crystal, space group, theory, ΔE(VB1–VB2) [eV]
InGa2As3, Cc, r²SCAN+rVV10, 0.00